We ran r2SCAN on indium at the Σ13 (431)[$\bar{1}$11] symmetric tilt boundary of body-centered cubic Mo (Mo substitutional site, 3.5 Å off the boundary plane, 1 solute/1.01 nm²) (remark: this method missed its lab check) and found that its segregation energy relative to a substitutional site in bulk Mo (negative = favorable segregation) is 0.03 eV.